DFT results

We ran DFT (r2SCAN) on CrPd3Ti4 in P4/mmm, tetragonal and found that its heat of formation is -0.39 eV/atom.

When the CoIr (010) surface in Pnma, orthorhombic (thickness t = 8.4 Å) is calculated with r²SCAN+rVV10 (remark: doubtful: it includes the strain energy of another functional's geometry), the surface energy γ is 2.61 J m⁻².

When CuIn3La3Pt2 in P-62m, hexagonal is calculated with DFT (PBEsol), the mean atomic volume is 23.0 Å³/atom.

When phosphorus replacing sulfur (P_S) in CsS2Yb in P6_3/mmc, hexagonal (1 out of 16) is calculated with HSEsol, the density of states within about 0.4 eV of the Fermi energy is 0.590 states/eV per atom.